[HSE12s] RhCoNi4Al6 (space group Pmm2, #25): electronic DOS in a window of about ±0.4 eV centered on the Fermi energy = 0.176 states/eV per atom, spin polarization around the Fermi energy = 21.91 %, largest local magnetic moment (spin contribution) = 1.642 μB
[PBEsol] Hf3NbTi2C6 (space group C2/m, #12), neutral Nb_Hf (site 1 of 2), 24-atom host supercell: electronic DOS in a window of about ±0.4 eV centered on the Fermi energy = 0.242 states/eV per atom
[PBEsol] Mg2AuZn3 (space group Fmmm, #69): electronic DOS in a window of about ±0.4 eV centered on the Fermi energy = 0.276 states/eV per atom
[PBEsol] TaWMo2C4 (space group P3m1, #156), P_C (next to 3 Ta and 3 W), site fraction 1/16: electronic DOS in a window of about ±0.4 eV centered on the Fermi energy = 0.321 states/eV per atom
[HSE06] Ir2CoAl4 (space group R-3m, #166): electronic DOS in a window of about ±0.4 eV centered on the Fermi energy = 0.392 states/eV per atom
[HSE06] Ni3Sb (space group Pm-3n, #223), neutral Sb_Ni, 32-atom host supercell: electronic DOS in a window of about ±0.4 eV centered on the Fermi energy = 0.460 states/eV per atom
[LDA] MgNi2AsO6 (space group R3, #146), neutral v_Ni (site 2 of 2), 40-atom host supercell: electronic DOS in a window of about ±0.4 eV centered on the Fermi energy = 0.321 states/eV per atom, spin polarization around the Fermi energy = 2.94 %, cell spin magnetic moment = 6.647 μB, largest local magnetic moment (spin contribution) = 1.267 μB
[SCAN+rVV10] YPt6B2 (space group P6/mmm, #191): electronic DOS in a window of about ±0.4 eV centered on the Fermi energy = 0.298 states/eV per atom
[r²SCAN+SOC] La5YSb6 (space group C2/m, #12): electronic DOS in a window of about ±0.4 eV centered on the Fermi energy = 0.126 states/eV per atom
[r²SCAN+SOC] W3Ru (space group Pm-3n, #223), Zr_W, site fraction 1/24: electronic DOS in a window of about ±0.4 eV centered on the Fermi energy = 0.882 states/eV per atom
[r²SCAN] Ca2MgZnBi4 (space group I-4m2, #119), neutral O_i, 32-atom host supercell: electronic DOS in a window of about ±0.4 eV centered on the Fermi energy = 0.170 states/eV per atom
[r²SCAN] MgHf2Ni9 (space group P4/mmm, #123), W_Hf, site fraction 1/8: electronic DOS in a window of about ±0.4 eV centered on the Fermi energy = 0.471 states/eV per atom, spin polarization around the Fermi energy = -39.46 %, cell spin magnetic moment = 3.49 μB, largest local magnetic moment (spin contribution) = 0.469 μB
[LAK] TiNi4Cu (space group F-43m, #216): electronic DOS in a window of about ±0.4 eV centered on the Fermi energy = 0.667 states/eV per atom
[vdW-DF-cx] CaPd2Zn2 (space group P4/mbm, #127): electronic DOS in a window of about ±0.4 eV centered on the Fermi energy = 0.340 states/eV per atom
[PBEsol] HfFe4Al8 (space group I4/mmm, #139): electronic DOS in a window of about ±0.4 eV centered on the Fermi energy = 0.536 states/eV per atom, spin polarization around the Fermi energy = -17.31 %, largest local magnetic moment (spin contribution) = 1.285 μB
[r²SCAN] ScPt5Si (space group P4/mmm, #123), neutral Pt_i, 28-atom host supercell: electronic DOS in a window of about ±0.4 eV centered on the Fermi energy = 0.389 states/eV per atom
[PBEsol] SrLa2Ag (space group P4mm), Y substituting for Sr, 1 in 8: electronic DOS in a window of about ±0.4 eV centered on the Fermi energy = 1.185 states/eV per atom
[HSE06] Sn5SiGe6 (space group P1), Pb substituting for Sn (next to 3 Ge and 1 Sn), 1 in 10: electronic DOS in a window of about ±0.4 eV centered on the Fermi energy = 0.057 states/eV per atom
[HSE06] ThPtAl (space group P31m), neutral Th vacancy, 54-atom cell: electronic DOS in a window of about ±0.4 eV centered on the Fermi energy = 0.401 states/eV per atom
[r²SCAN] 1T-tantalum disulphide, Pt_Ta, site fraction 1/9: electronic DOS in a window of about ±0.4 eV centered on the Fermi energy = 0.437 states/eV per atom
[PBEsol] Hf5TiC6 (space group P4/mmm, #123), Zr_Hf (site 3 of 3), site fraction 1/20: electronic DOS in a window of about ±0.4 eV centered on the Fermi energy = 0.151 states/eV per atom
[LDA] In6P2As3Sb (space group P3m1, #156): electronic DOS in a window of about ±0.4 eV centered on the Fermi energy = 0.497 states/eV per atom
[r²SCAN] SrMgZn2Ga2 (space group C2/m, #12): electronic DOS in a window of about ±0.4 eV centered on the Fermi energy = 0.365 states/eV per atom
[r²SCAN] W2AgCuAl8 (space group P312, #149), neutral v_Al (next to 1 Ag, 8 Al, 1 Cu and 2 W), 36-atom host supercell: electronic DOS in a window of about ±0.4 eV centered on the Fermi energy = 0.496 states/eV per atom
[vdW-DF2] FeCo3Al2 (space group P4/mmm), neutral Co vacancy (14-fold site), 24-atom cell: electronic DOS in a window of about ±0.4 eV centered on the Fermi energy = 0.538 states/eV per atom, spin polarization around the Fermi energy = -20.33 %, cell spin magnetic moment = 17.75 μB, largest local magnetic moment (spin contribution) = 2.712 μB
[HSEsol+SOC] Mo2AlC (space group R3m, #160), B_C, 25% B-doped: electronic DOS in a window of about ±0.4 eV centered on the Fermi energy = 0.376 states/eV per atom
[r²SCAN] dicobalt germanide (space group P4/nmm, #129), Al_Ge, site fraction 1/8: electronic DOS in a window of about ±0.4 eV centered on the Fermi energy = 0.752 states/eV per atom, spin polarization around the Fermi energy = -47.67 %, cell spin magnetic moment = 19.43 μB, largest local magnetic moment (spin contribution) = 1.438 μB
[HLE17] Ti2W2AlC3 (space group P-6m2, #187), N_C (next to 6 Ti), 16.7% N-doped: electronic DOS in a window of about ±0.4 eV centered on the Fermi energy = 0.586 states/eV per atom
[rev-vdW-DF2] LuPdAl (space group P31m, #157): electronic DOS in a window of about ±0.4 eV centered on the Fermi energy = 0.620 states/eV per atom
[PBEsol] ZrNb2VN4 (space group Pmm2, #25): electronic DOS in a window of about ±0.4 eV centered on the Fermi energy = 0.409 states/eV per atom
[r²SCAN] HfZrTa2Sn2 (space group Fmm2, #42): electronic DOS in a window of about ±0.4 eV centered on the Fermi energy = 0.500 states/eV per atom, polycrystalline shear modulus in the Voigt-Reuss-Hill approximation = 47.25 GPa, aggregate Young's modulus Y (VRH) = 127.4 GPa, Poisson's ratio (Voigt–Reuss–Hill average) = 0.348, longitudinal sound velocity vl (polycrystalline) = 4.206 km/s, S-wave velocity of the polycrystalline material = 2.030 km/s
[r²SCAN] tantalum diboride (space group P-3m1, #164), Re_Ta, site fraction 1/18: electronic DOS in a window of about ±0.4 eV centered on the Fermi energy = 0.328 states/eV per atom